Calculated properties

compound & space group & case & theory & result & observed \\
\hline
beta-chromium heminitride & - & under uniaxial strain of -2.4% in the [0001] direction, other dimensions fixed & LDA & theoretical E$_{gap}$ 0.0 eV & unstrained Cr2N (P-31m): band gap 0 eV (metallic, no gap) \\
niobium chromium fluoride (NbCrF$_{6}$) & P4/mmm & - & PBEsol & DOS within ~0.2 eV of E$_{F}$ 0.759 states/eV per atom; degree of spin polarisation around E$_{F}$ 34.33 %; largest on-site spin moment 2.944 μB & - \\
AgGaTe2 & I-42d & - & r2SCAN & unit-cell edge length a 6.356 Å; length of lattice vector c 12.14 Å; density ρ 5.863 g/cm3; average nearest-neighbor distance ⟨d$_{NN}$⟩ 2.678 Å & a = 6.3 Å (chalcopyrite, 300 K), density 6.05 g/cm³ (chalcopyrite, X-ray) \\
Zr4HfSiN2 & P-6m2 & -1.2% biaxial strain in the (0001) plane & MACE-MPA-0 (machine-learned potential) & E$_{strain}$ 3.734 meV atom⁻¹; average in-plane stress (σ$_{xx}$ + σ$_{yy}$)/2 (tensile > 0) -2.972 GPa & - \\